Computed values

Within DFT-PBEsol, Gd6As2P3Te (space group C2/m) is found to have a mean distance from the Gd site to its 6 nearest neighbours of 2.894 Å.